Computed values

- Ca2Pd3ZnAs4 (P-4m2): DFT-r2SCAN avg. Bader charge (Ca) 1.46 e, avg. Bader charge (Pd) -0.49 e, avg. Bader charge (Zn) 0.47 e, avg. Bader charge (As) -0.48 e
- Sr2Cu2Al3 (C2/m): DFT-r2SCAN avg. Bader charge (Sr) 1.24 e, avg. Bader charge (Cu) -1.71 e, avg. Bader charge (Al) 0.31 e
- LaCo2B2C (I4/mmm): DFT-r2SCAN avg. Bader charge (La) 1.65 e, avg. Bader charge (Co) 0.02 e, avg. Bader charge (B) 0.32 e, avg. Bader charge (C) -2.34 e
- ScMg2Zn6 (P6/mmm): DFT-r2SCAN avg. Bader charge (Sc) 1.48 e, avg. Bader charge (Mg) 1.57 e, avg. Bader charge (Zn) -0.77 e
- Y2Cr3O12 (Pba2): DFT-r2SCAN avg. Bader charge (Y) 2.35 e, avg. Bader charge (Cr) 2.23 e, avg. Bader charge (O) -0.95 e
- V4CrRu3 (Pmmm): DFT-r2SCAN avg. Bader charge (V) 0.96 e, avg. Bader charge (Cr) -0.15 e, avg. Bader charge (Ru) -1.23 e
- Y5GeP4 (I4/m): DFT-r2SCAN avg. Bader charge (Y) 1.81 e, avg. Bader charge (Ge) -1.69 e, avg. Bader charge (P) -1.84 e
- Rb3Bi5Cu2S10 (Pnnm): r2SCAN+rVV10 avg. Bader charge (Rb) 0.82 e, avg. Bader charge (Bi) 1.36 e, avg. Bader charge (Cu) 0.46 e, avg. Bader charge (S) -1.02 e